EuZn2Si2 (space group Fmmm)
functional: PBEsol+D3(BJ)+U
net magnetization: 1.4 Bohr magnetons per atom